{"compound": "GaPdRuHf", "space_group": "I-4m2", "method": "HSE06", "calculated energy band gap [eV]": 0.00}
{"compound": "Sn6SiO8", "space_group": "F-43m", "system": "at 5 GPa", "method": "LDA", "calculated energy band gap [eV]": 1.01}
{"compound": "Sc2AlN3", "space_group": "I4/mmm", "method": "LAK", "calculated energy band gap [eV]": 0.92}
{"compound": "SnAuCa2", "space_group": "P4/mmm", "method": "HISS", "calculated energy band gap [eV]": 0.00}
{"compound": "Cu2Ni", "space_group": "I4/mmm", "system": "-1.6% uniaxial strain along [110]", "method": "HSE06", "calculated energy band gap [eV]": 0.00}
{"compound": "CsAgPo", "space_group": "P4/nmm", "method": "HSE06", "calculated energy band gap [eV]": 1.00}
{"compound": "manganese telluride", "space_group": "Cmc2_1", "system": "+2.4% uniaxial strain along [100]", "method": "LMBJ", "calculated energy band gap [eV]": 1.69, "observed": "unstrained MnTe (NiAs type, P63/mmc): optical gap = 1.3 eV (approximate value)"}
{"compound": "sodium disulfide", "space_group": "P-1", "method": "PBEsol", "calculated energy band gap [eV]": 1.63}